Computed values

1. bare Ru(0001) versus methylated amorphous SiO2 (a model of SiOCH), with 2.8 Si-CH3 and 1.4 OH per nm², initial uptake of tricarbonyl(1,3-cyclohexadiene)ruthenium after the inhibitor trimethoxy(propyl)silane (100 Pa; a layer with a one-molecule gap in each cell wherever it stays), precursor at 10 Pa: transition-state theory on optB88-vdW//r2SCAN+rVV10 (no better than guessing on published processes) (remark: r2SCAN+rVV10 missed its lab check on sticking probabilities; first steps on ideal surfaces, not a film's selectivity; one patch of a glass that a learned potential made; the limits are for a further step that takes 1 s or no time; the slab may have a lower form; this approach missed its lab check on selectivity; uptake on Ru(0001) may be too high) lower limit of log10 of the uptake rate on Ru(0001) over that on SiOCH (150 °C) 11.7, lower limit of log10 of the uptake rate on Ru(0001) over that on SiOCH (250 °C) 10.7, lower limit of log10 of the uptake rate on Ru(0001) over that on SiOCH (350 °C) 10.0, upper limit of log10 of the uptake rate on Ru(0001) over that on SiOCH (150 °C) 13.3, upper limit of log10 of the uptake rate on Ru(0001) over that on SiOCH (250 °C) 12.6, upper limit of log10 of the uptake rate on Ru(0001) over that on SiOCH (350 °C) 11.4